DFT results

ZnInGaO4 (IGZO) [R3m, no. 160], oxygen monovacancy (V_O), ordered structure, O site coordinated by 1 Zn and 3 In, +2 charge state, electron-phonon scattering neglected, defect concentration 1×10²⁰ cm⁻³, directionally averaged
functional: PBEsol (partly with r2SCAN force constants) + T-matrix and Boltzmann transport
remark: the same calculation in r2SCAN missed its lab check on dopants that give free carriers; the defect's scattering is probably a little low; the real, disordered material conducts heat much less well; a lower structure may have been missed; this charge state may not be the stable one
phonon heat conductivity at a temperature of 200 K: 30.0 W/(m K)
phonon heat conductivity at a temperature of 400 K: 13.8 W/(m K)
phonon heat conductivity at a temperature of 600 K: 9.01 W/(m K)

layered hexagonal (held flat) AlN with Yb on 4.17% of the cation sites, stress-free, one quasi-random Al46Yb2N48 cell
functional: r²SCAN
remark: not checked against measurements
energy difference from the wurtzite phase, E − E_wurtzite: 225.0 meV per formula unit

clean (100)-oriented TiN surface, reaction Hf(NEtMe)4 → C12H31HfN4* + H* (by C-H scission, on the surface's metal atoms; Hf(NEtMe)4 = tetrakis(ethylmethylamido)hafnium), 1.16 nm² supercell
functional: rev-vdW-DF2//r2SCAN+rVV10
remark: not checked against measurements
reaction energy from the separated reactants to the adsorbed products: -1.71 eV

NiAl [Pm-3m], step along [1-10] on the (110) surface, unreconstructed, one layer high, from the vicinal (2 2 -1) surface with terraces 5.7 Å wide, lowest-energy edge termination in PBEsol at midway chemical potentials, whose least coordinated atom is Al with 7 neighbours, with 0.5 more Al atoms per period than the crystal and its terraces would have, for the Al atom with 10 neighbours within 2.98 Å
functional: GGA-PBEsol
outward displacement from the bulk position normal to the vicinal surface: 0.12 Å
mean signed deviation of bond lengths from their bulk values: 1.0 %

elemental silicon-I, Mg at a substitutional site, charge 0, spin 1, about C3v symmetry, nucleus: Si with 4 Si at 2.35 to 2.36 Å, 3.69 Å from the atom with the most spin, mean of 6 alike
functional: DD-PBE0 on HSE06 geometries
remark: the isotropic part lacks core polarization
A_iso(²⁹Si): -6.40 MHz
²⁹Si anisotropic HFCC A_aniso (A∥ = A_iso + 2A_aniso): -2.29 MHz

amorphous SiO2 surface with an OH density of 4.1 nm⁻², reaction O-[C3H9Si]* + HfCpCl3 → O-Hf(C5H5)Cl2* + [C3H9Si]Cl (HfCpCl3 = trichloro(cyclopentadienyl)hafnium) at a full inhibitor layer of (dimethylamino)trimethylsilane (bound by SiMe3(NMe2) + H* → SiC3H9* + C2H7N; 2.8 per nm²), less one molecule per cell,, 1.45 nm² periodic slab, gas held at 10 Pa
functional: transition-state theory on HSE06-D3(BJ)//r2SCAN+rVV10
remark: not checked against measurements; one patch of a glass that a learned potential made; the slab has a lower form; with estimated vibrations
log10(k/s⁻¹) from the adsorbed state at 250 °C: -7.5

β-Si3N4(0001) with 6.0 NH2 and 6.0 NH per nm², reaction N-TaCl4* + NH3 → N-TaCl3(NH2)* + HCl (co-reactant's ligand exchange; following N-H* + TaCl5 → N-TaCl4* + HCl; the grafted Ta is bonded to one N of the surface; one surface proton has also moved), 1.50 nm² cell
functional: r2SCAN+rVV10
remark: the saddle may be that of another motion
change in activation energy on including ZPE, with the adsorbed state as the initial state: -0.01 eV
ZPE(TS) − ZPE(separated reactants): 0.10 eV

otherwise H-covered Si(110), reaction Ge2H6(g) → GeH3* + GeH3* (dissociative adsorption; GeH3 goes to the Si atom and GeH3 to the Ge atom) at two bonded surface atoms (bare Si and bare Ge), 1.25 nm² cell
functional: transition-state theory on HSE06-D3(BJ)//r2SCAN+rVV10
remark: r2SCAN+rVV10 missed its lab check on barriers
log10[k(800 °C)/s⁻¹], starting from the adsorbed state: 10.2
log10[k(1000 °C)/s⁻¹], starting from the adsorbed state: 10.5